{"compound": "orthorhombic Zn5Mg3O8", "space_group": "Amm2", "system": "V_Zn^{0} (site 1 of 3), 32 atoms per supercell", "method": "DFT (PBE)", "total magnetization of the cell [μB]": 2, "maximum local spin moment [μB]": 0.361}
{"compound": "R8 Si", "space_group": "R-3", "system": "neutral H interstitial, 32-atom cell", "method": "DFT (PBEsol)", "remark": "doubtful", "total magnetization of the cell [μB]": 0.156, "maximum local spin moment [μB]": 0.003}